Simulation summary

crystal; space group; system; method; result
ordered In2.5Ga0.5S4; I-4; +2% uniaxial strain along [110], other dimensions held; r2SCAN meta-GGA; "average nearest-neighbor distance 2.469 Å; minimum first-shell coordination distance d_min of Ga 2.322 Å; longest Ga bond length in the first coordination shell 2.323 Å"
Sn3STe2; C2/m; on the lattice of Ge3STe2; r2SCAN meta-GGA; "average nearest-neighbor distance 2.927 Å; avg. 1NN shell distance (Sn site) 2.980 Å"
Cu2As; Fm-3m; on the lattice of Rh2As; r2SCAN meta-GGA; "average nearest-neighbor distance 2.464 Å; average distance from the Cu site to its 4 nearest neighbors 2.464 Å"
Rh4Ni2AlIn5; I4/mmm; on the lattice of Co4Ni2AlIn5; r2SCAN meta-GGA; "average nearest-neighbor distance 2.616 Å; average distance from the Rh site to its 14 nearest neighbors 2.831 Å"
TiMo2Mn; F-43m; on the lattice of WMo2Mn; r2SCAN meta-GGA; "average nearest-neighbor distance 2.658 Å; average distance from the Ti site to its 8 nearest neighbors 2.658 Å"
marcasite FeS2; Pnnm; +1.5% biaxial strain in the (001) plane, other dimensions held; r2SCAN meta-GGA; "average nearest-neighbor distance 2.240 Å; minimum first-shell coordination distance d_min of S 2.230 Å; longest S bond length in the first coordination shell 2.264 Å"
ordered CsYS1.5Te0.5; P3m1; -4.5% biaxial strain in the (0001) plane, other dimensions held; r2SCAN meta-GGA; "average nearest-neighbor distance 2.932 Å; minimum first-shell coordination distance d_min of Y 2.725 Å; longest Y bond length in the first coordination shell 2.996 Å"
Ba2PtAu; Amm2; on the lattice of Ca2PtAu; r2SCAN meta-GGA; "average nearest-neighbor distance 2.902 Å; average distance from the Ba site to its 7 nearest neighbors 3.071 Å"
ordered PbS0.4Se0.4Te0.2; R3m; +2% uniaxial strain along [0001], other dimensions held; HSE06 hybrid DFT; "average nearest-neighbor distance 3.010 Å; minimum first-shell coordination distance d_min of Te 3.156 Å; longest Te bond length in the first coordination shell 3.323 Å"
Li2TlPO4; I-42m; -1.5% uniaxial strain along [100], other dimensions held; HSE06 hybrid DFT; "average nearest-neighbor distance 1.826 Å; minimum first-shell coordination distance d_min of O 1.547 Å; longest O bond length in the first coordination shell 1.547 Å"
TiRhPtAl; I-4m2; on the lattice of TiCoPtAl; r2SCAN meta-GGA; "average nearest-neighbor distance 2.636 Å; average distance from the Rh site to its 12 nearest neighbors 2.683 Å"
Sc2Pd2CuAu; Amm2; on the lattice of Sc2Pd2AgAu; r2SCAN meta-GGA; "average nearest-neighbor distance 2.800 Å; average distance from the Cu site to its 10 nearest neighbors 2.875 Å"
LaAu2ZnGa; I-4m2; on the lattice of SrAu2ZnGa; r2SCAN meta-GGA; "average nearest-neighbor distance 2.768 Å; average distance from the La site to its 16 nearest neighbors 3.477 Å"
ordered PbS0.2Se0.8; R3m; on the lattice of Hg5SSe4; r2SCAN meta-GGA; "average nearest-neighbor distance 2.733 Å; average distance from the Pb site to its 4 nearest neighbors 2.756 Å"
HfPdCuIn; F-43m; +4.5% biaxial strain in the (110) plane, other dimensions held; r2SCAN meta-GGA; "average nearest-neighbor distance 2.825 Å; minimum first-shell coordination distance d_min of In 2.811 Å; longest In bond length in the first coordination shell 2.949 Å"
HfZrMoAu; P4mm; on the lattice of HfZrMoRh; r2SCAN meta-GGA; "average nearest-neighbor distance 2.817 Å; average distance from the Au site to its 8 nearest neighbors 2.911 Å"
Sr2AlTaO6; R-3; on the lattice of Ca2AlTaO6; DFT (PBEsol); "average nearest-neighbor distance 2.015 Å; average distance from the Sr site to its 3 nearest neighbors 2.568 Å"
GdCuO2; P63/mmc; -3% biaxial strain in the (0001) plane, other dimensions held; DFT (PBEsol); "average nearest-neighbor distance 1.897 Å; minimum first-shell coordination distance d_min of O 1.775 Å; longest O bond length in the first coordination shell 1.775 Å"
PtNi; R-3m; +1% biaxial strain in the (11-20) plane, other dimensions held; r2SCAN meta-GGA; "average nearest-neighbor distance 2.650 Å; minimum first-shell coordination distance d_min of Ni 2.650 Å; longest Ni bond length in the first coordination shell 2.720 Å"
delta-WN; P-6m2; +2.25% shear strain between [0001] and [1-100]; r2SCAN meta-GGA; "average nearest-neighbor distance 2.168 Å; minimum first-shell coordination distance d_min of N 2.168 Å; longest N bond length in the first coordination shell 2.217 Å"
TiIn; P4/mmm; on the lattice of MnIn; DFT (PBEsol); "average nearest-neighbor distance 2.820 Å; average distance from the Ti site to its 12 nearest neighbors 2.847 Å"
LiScO2; I41/amd; on the lattice of LiAlO2; r2SCAN meta-GGA; "average nearest-neighbor distance 1.931 Å; average distance from the Sc site to its 6 nearest neighbors 1.972 Å"
Hf2Ti2O; P4/mmm; +2% uniaxial strain along [110], other dimensions held; r2SCAN meta-GGA; "average nearest-neighbor distance 2.336 Å; minimum first-shell coordination distance d_min of Ti 2.150 Å; longest Ti bond length in the first coordination shell 2.150 Å"
Ni2AgSb; Fm-3m; on the lattice of Ni2CuSb; r2SCAN meta-GGA; "average nearest-neighbor distance 2.565 Å; average distance from the Ag site to its 8 nearest neighbors 2.565 Å"
cubic InN; -; +2.4% uniaxial strain along [111], other dimensions held; r2SCAN meta-GGA; "average nearest-neighbor distance 2.181 Å; minimum first-shell coordination distance d_min of In 2.181 Å; longest In bond length in the first coordination shell 2.195 Å"
Rb2LiMoF6; Fm-3m; on the lattice of K2LiMoF6; HSE06 hybrid DFT; "average nearest-neighbor distance 2.220 Å; average distance from the Rb site to its 12 nearest neighbors 2.908 Å"
Tl4SbBi3; P-43m; on the lattice of In4SbBi3; r2SCAN meta-GGA; "average nearest-neighbor distance 2.883 Å; average distance from the Tl site to its 4 nearest neighbors 2.904 Å"
ordered In0.25Ga0.75P0.5Sb0.5; Pm; -4.5% uniaxial strain along [100], other dimensions held; r2SCAN meta-GGA; "average nearest-neighbor distance 2.433 Å; minimum first-shell coordination distance d_min of P 2.354 Å; longest P bond length in the first coordination shell 2.496 Å"
Rb4AgH5; R-3m; on the lattice of Rb4KH5; r2SCAN meta-GGA; "average nearest-neighbor distance 2.935 Å; average distance from the Ag site to its 6 nearest neighbors 2.608 Å"
ordered Sc0.25In0.25Ga0.5N; C2/m; on the lattice of ScInAl2N4; r2SCAN meta-GGA; "average nearest-neighbor distance 2.126 Å; average distance from the Ga site to its 6 nearest neighbors 2.110 Å"
RbLiCdTe2; I-4m2; on the lattice of RbLiMgTe2; r2SCAN meta-GGA; "average nearest-neighbor distance 3.061 Å; average distance from the Cd site to its 4 nearest neighbors 2.856 Å"
α-TiPt; -; +2.25% shear strain between [100] and [010]; r2SCAN meta-GGA; "average nearest-neighbor distance 2.714 Å; minimum first-shell coordination distance d_min of Ti 2.714 Å; longest Ti bond length in the first coordination shell 3.001 Å"